Calculated properties

[PBEsol on HSE06 geometries] baddeleyite (ZrO2), Ga–vacancy defect pair (Ga_Zr–V_O), q = 0, S = 1/2, 3-fold coordinated O site with a mean Zr–O distance of 2.09 Å, approximate C1 symmetry (remark: this charge is never the stable one): total net spin on gallium atoms = 0.12 electrons, total net spin on oxygen atoms = 0.35 electrons, total net spin on zirconium atoms = 0.53 electrons
[HSE06] zinc-blende GaP (space group F-43m), Te on P's site next to a vacancy of Ga, charge +1, spin 3/2, about C3v symmetry (remark: the ground state is unsure): total net spin on gallium atoms = 0.25 electrons, total net spin on phosphorus atoms = 2.59 electrons, total net spin on tellurium atoms = 0.15 electrons
[PBEsol on HSE06 geometries] wurtzite GaN, Sn–vacancy defect pair (Sn_Ga–V_N), +1 charge state, S = 1/2, symmetry close to C1: total net spin on gallium atoms = 0.49 electrons, total net spin on nitrogen atoms = 0.39 electrons, total net spin on tin atoms = 0.12 electrons
[DD-PBE0 on HSE06 geometries] beta-Ga2O3 (space group C2/m), Zn on Ga's site next to Zn on Ga's site, charge -1, spin 1/2, on the Ga site with 4 O at a mean 1.84 Å and the Ga site with 4 O at a mean 1.84 Å, about Cs symmetry: total net spin on gallium atoms = -0.01 electrons, total net spin on oxygen atoms = 1.00 electrons, total net spin on zinc atoms = 0.01 electrons